Calculated properties

Hf₄C₃N (space group R-3m) was studied in DFT (r2SCAN), where its DOS at the Fermi level equals 0.14 per eV per atom.